Calculated properties

WSBr2I2 (space group #1) by hybrid DFT (HSE06) (remark: doubtful: it includes the strain energy of another functional's geometry) → heat of formation -0.4 eV per atom
Mg8TiSi3Se16 (space group #6) by DFT (r2SCAN) → hole effective mass (harmonic mean over directions) 0.780 m0
FeCoSi (space group #62), (010) in-plane biaxial strain of +2.4%, no out-of-plane cell relaxation by DFT-PBEsol → average distance from each atom to its closest neighbor 2.334 Å, d_min(Co–first shell) 2.300 Å, largest Co–ligand distance in the first coordination shell 2.781 Å
C10H4F2O2S (space group #62), 3 GPa by rVV10 → CBM effective mass 2.04 m0